First-principles data

alpha-aluminum oxide, C–Zr defect pair (C(O)–Zr(Al)), charge 0, spin 1/2, about C1 symmetry, nucleus: Al with 5 O at 1.87 to 2.05 Å and 1 C at 1.92 Å, 1.92 Å from the atom with the most spin
functional: PBEsol on HSE06 geometries
remark: the isotropic part lacks core polarization
²⁷Al isotropic hyperfine coupling constant: -30.2 MHz
²⁷Al anisotropic hyperfine constant b (A∥ = a + 2b): 0.79 MHz

wurtzite aluminum nitride, Si–vacancy defect pair (Si(Al)–V(N)), charge +1, spin 1/2, about Cs symmetry, nucleus: Al with 3 N at 1.87 to 1.89 Å, 3.2 Å from the atom with the most spin
functional: HSE06
remark: the isotropic part lacks core polarization
²⁷Al isotropic hyperfine coupling constant: 62.2 MHz
²⁷Al anisotropic hyperfine constant b (A∥ = a + 2b): 7.52 MHz